Computed values

| Compound | Space group | Case | Functional | Remark | Result |
|---|---|---|---|---|---|
| ordered NiSi₀.₇₅Ge₀.₂₅ | Pm | -0.75% biaxial strain in the (010) plane | PBE | - | density of states within about 0.2 eV of the Fermi energy 0.286 states/eV per atom; strain energy 0.739 meV/atom; average of the two in-plane principal stresses (tension taken as positive) -1.062 GPa |
| Lu₂AuAlSe₅ | P3m1 | at 2 GPa | RPBE | - | density of states within about 0.2 eV of the Fermi energy 0.149 states/eV per atom |
| LaReZn2 | P4/mmm | - | PBE | doubtful | density of states within about 0.2 eV of the Fermi energy 0.545 states/eV per atom |
| face-centered cubic Li | - | +1% biaxial strain in the (111) plane | PW91 | - | density of states within about 0.2 eV of the Fermi energy 0.498 states/eV per atom; mean carrier speed at the Fermi energy 7.993 10⁵ m/s; strain energy 0.464 meV/atom; average of the two in-plane principal stresses (tension taken as positive) 0.328 GPa |
| Fe₇Ru | P6̄m2 | at 16 GPa | r2SCAN | - | density of states within about 0.2 eV of the Fermi energy 1.003 states/eV per atom |
| AlNbC₂ | P6̄m2 | - | PBEsol | - | density of states within about 0.2 eV of the Fermi energy 0.308 states/eV per atom; mean carrier speed at the Fermi energy 4.057 10⁵ m/s; unscreened plasma energy averaged over polarisation directions 3.446 eV; ħω_p,ab 2.955 eV; Drude ħω_p (c-axis component) 4.261 eV; direction-averaged resistivity scaling figure of merit (ρ0λ) 18.11 10⁻¹⁶ Ω m² |
| LuPrSn₆ | P4/mmm | +1.6% biaxial strain in the (001) plane | r2SCAN | - | density of states within about 0.2 eV of the Fermi energy 0.716 states/eV per atom; degree of spin polarisation around EF 37.62 %; largest local magnetic moment (spin contribution) 2.194 Bohr magnetons |
| Sn | Ia3̄ | - | LDA | - | density of states within about 0.2 eV of the Fermi energy 0.305 states/eV per atom |
| Mo₂N | P3̄m1 | - | PBEsol | - | density of states within about 0.2 eV of the Fermi energy 0.737 states/eV per atom; mean carrier speed at the Fermi energy 4.486 10⁵ m/s |
| ScTaAl₂ | Pmn2₁ | - | PBE | - | density of states within about 0.2 eV of the Fermi energy 0.625 states/eV per atom |
| ordered In₀.₅Ga₀.₅P₀.₅Sb₀.₅ | P3m1 | -2% biaxial strain in the (0001) plane | PBEsol | - | density of states within about 0.2 eV of the Fermi energy 0.210 states/eV per atom; mean carrier speed at the Fermi energy 3.778 10⁵ m/s; strain energy 6.724 meV/atom; average of the two in-plane principal stresses (tension taken as positive) -1.985 GPa |
| ordered Si₀.₅Sn₀.₅ | P3̄m1 | - | r²SCAN+rVV10 | - | density of states within about 0.2 eV of the Fermi energy 0.234 states/eV per atom |